Simulation summary

| Crystal | Space group | System | Theory | Remark | Result |
|---|---|---|---|---|---|
| CdHgTe₂ | - | zinc atom occupying a mercury lattice site (Zn_Hg) in a sheet, on 1 of 8 sublattice sites | PBEsol | - | electron affinity χ 4.1 eV |
| trigonal Ca₃Mg₃Pd₅AuGa₆ | P31m, trigonal | middle one of the dopant pairs | HISS | doubtful: it includes the strain energy of another functional's geometry | pairwise interaction energy ΔE_int (positive = repulsive) 0.063 eV |